Simulation summary

rubidium lithium cadmium oxide (RbLiCdO₂) in P3m1
functional: optB86b-vdW
mean electron effective mass: 0.28 m_e

RbTaS3 in Amm2
functional: MACE-MPA-0+D3(BJ) (machine-learned potential)
volume: 23 Å³/atom

W2SnP in P4mm
functional: HSE06
lowest optical phonon at the zone centre (negative if imaginary): 116.7 cm⁻¹

Sc-Ru-Sn compound Sc₂Ru₃Sn in P3̄m1
functional: PET-OMat-S (machine-learned potential)
remark: without LO-TO splitting
highest zone-center phonon frequency: 236 cm-1

barium tantalum oxide (Ba₂Ta₂O₇) in Imma, +1.2% shear strain between [001] and [010]
functional: HSE06
computed band gap: 4.5 eV

chromium tin oxide (CrSnO₂) in P6₃/mmc, -0.75% biaxial strain in the (11-20) plane
functional: HSE06
computed band gap: 0.0 eV

Sr2Fe2OS2Cl2 in I4/mmm
functional: PBEsol
remark: without LO-TO splitting
highest zone-center phonon frequency: 355 cm-1

RbKPdBr4 in Pmmm, at 1.5 GPa
functional: vdW-DF2
computed band gap: 0.8 eV

Mo2Sn3Pb in Fmm2
functional: PBEsol+DMFT
largest lasting moment of a d shell in the paramagnet: 0.155 μB
largest instantaneous moment of a d shell: 1.756 μB
mass enhancement of the quasiparticles: 1.128

Ti-Ir-Al compound TiIrAl₅ in P4/mmm
functional: r2SCAN
volume: 16 Å³/atom

tantalum tungsten silicide (TaWSi₂) in Pm, on the lattice of TaWAl2
functional: PBEsol
mean distance to the nearest neighbour: 2.648 Å
mean distance from the Si site to its 12 nearest neighbours: 2.820 Å

tantalum cadmium chloride (Ta₂CdCl₆) in C2/m
functional: r2SCAN+D3(BJ)
bulk modulus: 25 GPa

B₃NP₂ in Imm2, +3.6% uniaxial strain along [001]
functional: PBEsol
computed band gap: 0.6 eV

MoTi3Si4 in Pmm2
functional: PET-OMat-S (machine-learned potential)
remark: without LO-TO splitting
highest zone-center phonon frequency: 424 cm-1

HfAu2Al in Fm-3m
functional: RPA@r2SCAN
formation energy: -0.5 eV/atom

rocksalt yttrium mononitride, +3% uniaxial strain along [001]
functional: GW (G0W0@HSE06)
computed band gap: 1.1 eV
lab value: unstrained YN (Fm-3m): band gap = 1.5 eV